Relaxed structures from a DFT study of Te on P's site in InAlP2 (P-4m2)

They can include metastable forms and reference structures, such as a clean host or a free molecule. Learned potentials proposed many of the starting structures, and made any amorphous part.

A periodic cell (Al12In12P23Te, charge +1), relaxed in r2SCAN:
48
Lattice="-4.0164 -8.0328 -5.6938 4.0164 -8.0328 5.6938 -8.0328 4.0164 5.6938" pbc="T T T"
Al -6.245 -6.027 -2.708
P -2.066 -12.035 -1.602
P -6.035 -8.055 -1.518
P -1.984 -8.054 -1.514
P -6.037 -3.995 -1.521
P -1.983 -3.989 -1.517
In -4.03 -12.031 0.002
In -4.012 -8.013 0.01
In -8.035 -4.021 0.037
In -4.009 -4.021 0.004
Te 0.003 -14.058 1.513
P -4.024 -10.032 1.541
P -7.962 -1.994 1.548
P -4.003 -2.016 1.55
P -0.019 -10.04 1.558
P -8.02 -6.033 1.561
P -3.999 -6.013 1.551
P -0.001 -6.027 1.57
P -0.001 -2.014 1.56
Al -6.029 -10.042 2.828
Al -2.036 -10.04 2.843
Al -10.034 -6.004 2.823
Al -5.999 -6.004 2.832
Al -2.015 -2.011 2.846
Al -2.005 -6.024 2.857
Al -5.982 -2.009 2.869
Al -9.814 -2.004 2.998
P -5.969 -12.06 4.105
P 1.953 -8.053 4.093
P -5.97 -8.022 4.101
P -2.007 -8.038 4.137
P -2.004 -4.013 4.139
P -6.021 -4.018 4.152
P -6.02 0.002 4.154
In -8.039 -7.815 5.495
In -0.012 -8.06 5.693
In -4 -8.018 5.696
In -8.006 -4.007 5.725
In -4.008 -4.014 5.682
In -8.007 -0.016 5.726
In -4.029 -0.014 5.719
P -4.026 -6.017 7.236
P -0.054 -6.032 7.208
P -4.019 -2.022 7.251
Al -6.031 -6.046 8.506
Al -2.026 -6.044 8.526
Al -6.02 -2.012 8.525
In -4.023 -4.238 11.193

A periodic cell (Al24In24P47Te, charge +1), relaxed in r2SCAN:
96
Lattice="0 8.0328 11.3876 8.0328 -12.0491 0 8.0328 12.0491 0" pbc="T T T"
In 4.035 -0.015 -0.001
Te 8.031 -10.039 1.506
P 8.03 -5.984 1.549
P 4.02 -2.01 1.546
P 12.041 -2.011 1.546
P 4.077 2.01 1.53
P 8.034 2.011 1.54
P 11.987 2.01 1.528
P 4.021 6.03 1.542
P 8.031 6.005 1.54
P 12.039 6.03 1.541
P 8.031 -1.986 1.553
P 8.031 10.002 1.555
Al 6.005 -6.014 2.833
Al 10.052 -6.013 2.832
Al 6.024 -2.006 2.847
Al 10.035 -2.006 2.846
Al 6.028 6.025 2.839
Al 10.032 6.024 2.839
Al 6.006 10.034 2.838
Al 10.053 10.034 2.839
Al 6.058 2.009 2.852
Al 10.006 2.009 2.852
Al 2.232 2.011 2.984
Al 13.83 2.009 2.984
P 6.022 -4.016 4.136
P 10.041 -4.016 4.135
P 6.027 0 4.141
P 10.04 0 4.141
P 6.031 4.02 4.133
P 10.032 4.019 4.134
P 6.026 8.032 4.133
P 10.035 8.031 4.133
P 2.026 -0.022 4.166
P 14.041 -0.023 4.166
P 2.025 4.046 4.16
P 14.042 4.043 4.16
In 8.031 -4.022 5.68
In 4.041 -0.011 5.716
In 8.034 0.005 5.689
In 12.026 -0.012 5.715
In 4.045 4.033 5.699
In 8.031 4.024 5.692
In 12.02 4.032 5.696
In 4.018 8.035 5.681
In 8.03 8.037 5.688
In 12.042 8.033 5.68
In 8.033 12.058 5.705
In 8.033 16.058 5.7
P 8.029 -6.024 7.234
P 8.031 -2.014 7.23
P 4.006 2.018 7.228
P 8.032 2.011 7.237
P 12.056 2.019 7.225
P 4.032 6.031 7.231
P 8.031 6.031 7.235
P 12.029 6.029 7.231
P 4.013 10.03 7.246
P 8.029 10.042 7.238
P 12.047 10.029 7.245
P 8.03 14.061 7.244
Al 6.026 -2.012 8.515
Al 10.033 -2.013 8.516
Al 6.008 2.036 8.509
Al 10.053 2.035 8.509
Al 2.023 6.003 8.505
Al 6.029 6.03 8.534
Al 10.03 6.03 8.534
Al 14.036 6.003 8.506
Al 6.023 10.039 8.537
Al 10.034 10.041 8.535
Al 6.019 14.061 8.534
Al 10.039 14.062 8.534
P 5.975 0.016 9.786
P 10.089 0.016 9.786
P 2.01 4.017 9.83
P 6.026 4.024 9.832
P 10.04 4.024 9.83
P 14.054 4.016 9.83
P 2.055 8.015 9.793
P 6.031 8.033 9.83
P 10.033 8.035 9.829
P 14.01 8.016 9.793
P 6.024 12.051 9.822
P 10.038 12.052 9.821
In 8.031 0.251 11.188
In 8.032 19.832 11.194
In 4.018 4.021 11.377
In 12.046 4.02 11.378
In 8.033 4.064 11.381
In 8.032 8.042 11.384
In 12.029 8.017 11.385
In 8.031 12.043 11.373
In 4.032 12.067 11.385
In 12.03 12.067 11.383
In 8.031 16.027 11.377

A periodic cell (Al12In12P23Te, charge +1), relaxed in HSE06:
48
Lattice="-4.0164 -8.0328 -5.6938 4.0164 -8.0328 5.6938 -8.0328 4.0164 5.6938" pbc="T T T"
Al -6.243 -6.027 -2.706
P -2.055 -12.037 -1.595
P -6.041 -8.054 -1.517
P -1.986 -8.051 -1.513
P -6.043 -3.997 -1.519
P -1.985 -3.994 -1.516
In -4.028 -12.035 0.001
In -4.014 -8.016 0.011
In -8.041 -4.014 0.036
In -4.01 -4.023 0.007
Te 0.003 -14.058 1.523
P -4.023 -10.035 1.538
P -3.998 -6.016 1.546
P -7.97 -1.996 1.55
P -3.998 -2.013 1.543
P -0.018 -10.033 1.554
P -8.022 -6.023 1.558
P -0.002 -6.025 1.558
P 0.002 -2.016 1.554
Al -6.029 -10.043 2.827
Al -2.034 -10.041 2.845
Al -10.034 -6.005 2.827
Al -5.998 -6.004 2.831
Al -2.012 -2.011 2.846
Al -2.003 -6.023 2.857
Al -5.981 -2.008 2.861
Al -9.819 -2.005 2.997
P -5.979 -12.064 4.106
P 1.96 -8.053 4.097
P -5.978 -8.023 4.104
P -2.01 -8.037 4.139
P -6.016 -4.015 4.149
P -2.009 -4.013 4.143
P -6.015 -0.001 4.152
In -8.035 -7.811 5.502
In -0.008 -8.056 5.69
In -4.004 -8.022 5.698
In -8.003 -4.006 5.719
In -4.01 -4.018 5.692
In -8.004 -0.012 5.72
In -4.029 -0.009 5.724
P -4.027 -6.023 7.238
P -0.046 -6.034 7.208
P -4.021 -2.02 7.248
Al -6.032 -6.047 8.51
Al -2.022 -6.047 8.523
Al -6.024 -2.013 8.524
In -4.021 -4.24 11.196

A periodic cell (Al12In12P23Te, net moment 1 μB), relaxed in HSE06:
48
Lattice="-4.0164 -8.0328 -5.6938 4.0164 -8.0328 5.6938 -8.0328 4.0164 5.6938" pbc="T T T"
Al -6.251 -6.027 -2.709
P -2.055 -12.037 -1.597
P -6.042 -8.053 -1.52
P -1.984 -8.052 -1.515
P -6.044 -3.998 -1.521
P -1.986 -3.993 -1.515
In -8.044 -8.04 0.03
In -4.014 -8.017 0.007
In -8.043 -4.016 0.035
In -4.012 -4.021 0.004
Te 0.007 -14.058 1.525
P -4.024 -10.036 1.536
P -3.997 -6.016 1.544
P -7.965 -1.996 1.548
P -4.001 -2.012 1.546
P -0.018 -10.031 1.559
P -8.022 -6.025 1.56
P 0.002 -6.024 1.558
P 0.001 -2.018 1.559
Al -6.026 -10.042 2.828
Al -2.036 -10.041 2.845
Al -10.034 -6.004 2.829
Al -5.998 -6.006 2.831
Al -2.012 -2.011 2.847
Al -2.002 -6.024 2.854
Al -5.984 -2.01 2.866
Al -9.808 -2.005 2.999
P -5.979 -12.062 4.105
P 1.96 -8.053 4.097
P -5.979 -8.022 4.103
P -2.011 -8.037 4.138
P -2.01 -4.015 4.14
P -6.014 -4.019 4.15
P -6.014 0 4.151
In -8.036 -7.797 5.501
In -8.037 3.779 5.501
In -0.009 -8.056 5.689
In -4.005 -8.023 5.698
In -8.003 -4.004 5.719
In -4.008 -4.018 5.693
In -0.01 -4.005 5.691
In -8.004 -0.013 5.718
P -4.028 -6.023 7.239
P -0.05 -6.033 7.207
P -4.02 -2.019 7.249
Al -6.032 -6.047 8.514
Al -2.023 -6.045 8.526
Al -6.024 -2.013 8.527

A periodic cell (Al12In12P23Te, charge +1), relaxed in DD-RSH-CAM:
48
Lattice="-4.0164 -8.0328 -5.6938 4.0164 -8.0328 5.6938 -8.0328 4.0164 5.6938" pbc="T T T"
Al -6.245 -6.028 -2.707
P -2.066 -12.036 -1.607
P -6.035 -8.055 -1.524
P -1.984 -8.054 -1.519
P -6.037 -3.996 -1.526
P -1.983 -3.989 -1.522
In -4.028 -12.031 0.003
In -4.011 -8.012 0.011
In -8.034 -4.021 0.038
In -4.008 -4.021 0.005
Te 0.002 -14.058 1.517
P -4.025 -10.031 1.545
P -0.02 -10.039 1.562
P -8.021 -6.032 1.565
P -3.999 -6.013 1.554
P -0.002 -6.027 1.574
P -7.963 -1.993 1.552
P -4.004 -2.016 1.554
P -0.002 -2.013 1.564
Al -6.029 -10.042 2.828
Al -2.036 -10.041 2.844
Al -10.034 -6.004 2.824
Al -5.999 -6.005 2.833
Al -2.015 -2.011 2.846
Al -2.006 -6.024 2.858
Al -5.982 -2.01 2.87
Al -9.814 -2.004 2.998
P -5.969 -12.061 4.099
P 1.953 -8.053 4.087
P -5.97 -8.023 4.096
P -2.007 -8.039 4.131
P -6.021 -4.019 4.147
P -2.004 -4.014 4.133
P -6.02 0.001 4.148
In -8.038 -7.815 5.496
In -0.011 -8.06 5.694
In -3.998 -8.018 5.697
In -8.005 -4.007 5.726
In -4.007 -4.013 5.683
In -8.006 -0.015 5.727
In -4.028 -0.013 5.72
P -4.027 -6.016 7.24
P -0.055 -6.031 7.212
P -4.019 -2.022 7.254
Al -6.031 -6.047 8.507
Al -2.027 -6.045 8.526
Al -6.02 -2.013 8.525
In -4.021 -4.238 11.194

A periodic cell (Al12In12P23Te, net moment 1 μB), relaxed in DD-RSH-CAM:
48
Lattice="-4.0164 -8.0328 -5.6938 4.0164 -8.0328 5.6938 -8.0328 4.0164 5.6938" pbc="T T T"
Al -6.251 -6.027 -2.71
P -2.065 -12.039 -1.609
P -6.038 -8.053 -1.528
P -1.984 -8.053 -1.522
P -6.042 -3.996 -1.53
P -1.983 -3.99 -1.523
In -4.028 -12.034 0.001
In -4.011 -8.01 0.008
In -8.037 -4.019 0.041
In -4.011 -4.021 0.003
Te 0.006 -14.057 1.513
P -4.028 -10.03 1.543
P -0.02 -10.039 1.574
P -8.019 -6.032 1.57
P -3.997 -6.012 1.555
P 0.001 -6.027 1.57
P -7.964 -1.992 1.554
P -4.004 -2.018 1.557
P 0.001 -2.012 1.574
Al -6.029 -10.044 2.828
Al -2.04 -10.042 2.845
Al -10.031 -6.004 2.83
Al -5.997 -6.007 2.834
Al -2.014 -2.009 2.847
Al -2.002 -6.024 2.855
Al -5.986 -2.008 2.87
Al -9.811 -2.004 2.999
P -5.969 -12.06 4.098
P 1.95 -8.052 4.087
P -5.97 -8.025 4.093
P -2.009 -8.037 4.126
P -6.019 -4.019 4.142
P -2.005 -4.014 4.128
P -6.018 0.003 4.145
In -8.037 -7.8 5.497
In -8.038 3.782 5.5
In -0.012 -8.062 5.693
In -4 -8.018 5.698
In -8.004 -4.011 5.725
In -4.005 -4.016 5.685
In -8.004 -0.011 5.727
In -4.027 -0.012 5.722
P -4.027 -6.016 7.246
P -0.053 -6.034 7.21
P -4.02 -2.024 7.255
Al -6.031 -6.046 8.513
Al -2.023 -6.043 8.527
Al -6.022 -2.013 8.526
